DFT results

- Sc6SeTe8 in P3m1, #156: SevenNet-l3i5 (machine-learned potential) (remark: doubtful: it includes the strain energy of another functional's geometry) energy of formation -1.2 eV per atom
- B2SbAs in Cm, Cm order with 44% unlike pairs: DFT (r2SCAN) energy of formation 0.2 eV per atom